Calculated properties

Formula	Symmetry	Method	Magnetic moment [μB/atom]
LiFe<sub>3</sub>Pd<sub>4</sub>Al<sub>8</sub> intermetallic	Pm-3m	r2SCAN	0.09
magnesium manganese rhodium phosphide MgMn<sub>2</sub>Rh<sub>2</sub>P<sub>4</sub>	P2<sub>1</sub>/c	r2SCAN+rVV10	0.00